## Mo2ScNaO8 (P-3m1)
DFT (r2SCAN) results
density: 3.47 g/cm³
energy above competing phases: 10 meV/atom
cohesive energy: 5.79 eV/atom